crystal	space group	theory	result
Ga₄TiO₈	C2/m, no. 12	HSE06 hybrid DFT	calculated band gap E_g 4.31 eV
NaV₂O₄	Pmmn, no. 59	HSE06, on the structure from r²SCAN+U, of the electrons alone, at long wavelengths	linear birefringence 0.982; refractive index n 2.203
RhPd₃Bi₈ (1 1 0) surface	P2/m, no. 10	r²SCAN+rVV10	electron work function 4.41 eV
NaV(HPO4)(PO4)	Pc	r²SCAN+U	average volume per atom 10.8 Å3/atom
BiSc(BO₃)₂	R3̄, no. 148	AMSET without the carriers' screening of phonons (r²SCAN's bands fitted to HSE06's, with spin-orbit coupling)	AMSET electron drift mobility at room temperature 6 cm²/(V s); AMSET power factor at room temperature and optimal electron doping 3.0 μW/(cm K²); AMSET thermopower at n = 10¹⁹ cm⁻³ and T = 300 K -394 μV/K; peak dimensionless figure of merit for electron carriers at room temperature with an assumed phonon thermal conductivity κ_ph 0.09; second-best-axis μ_n at room temperature computed with AMSET 6 cm²/(V s); 1/τ_POP (electrons, pure crystal, 300 K) 151.9 per ps
NiRh₃O₆	P2/m, no. 10	r2SCAN meta-GGA	magnetization M 0.15 μB/atom
Y₃GaO₆	Cmc2₁, no. 36	HSE06 hybrid DFT	E_f -3.30 eV atom⁻¹
Li₂BaSi (0 1 1) surface	Pmmn, no. 59	r2SCAN meta-GGA	electron work function 1.77 eV